| Crystal | Case | Method | Remark | Result |
|---|---|---|---|---|
| O-site vacancy in amorphous quaternary In–Ga–Zn–O, In:Ga:Zn = 2:1:2 | simulation cell of 161 atoms, sample ID 3, Fermi level at the conduction band bottom, energies vs. ½O2 | HSE06 hybrid DFT | a learned potential made the glass; not checked against measurements | ΔE_f(min) + ΔE_m(long-range) for charge state +2 3.27 eV |
| OH-covered m-HfO2(-111) with 2.3 nm⁻² on-top and 2.3 nm⁻² bridge-bonded OH, after one-for-one Br-for-OH exchange of 1.5 OH nm⁻² | lateral cell area of 1.31 nm² | r²SCAN+rVV10 | from a provisional projection | average ICOHP of the Br-Hf bonds for added Br coordinated to 1 Hf -3.07 eV; ICOBI-derived mean bond order of Br–Hf bonds formed by added Br having 1 Hf in the first coordination shell 0.53 |
| electron-impact dissociative attachment of TiF2(NH3) gas forming TiF(NH3) and F⁻ | - | CCSD(T)//ωB97X-D3(BJ) | not checked against measurements; a ground state's spin is unsure | thermochemical threshold at 0 K 3.54 eV |
| wurtzite-type GaN with indium substituted on 33.3% of the cation sites | (0001) film, 0% biaxial strain, one Ga32In16N48 SQS | r²SCAN+rVV10 | not checked against measurements | a lattice parameter 3.295 Å; c-axis lattice constant 5.349 Å |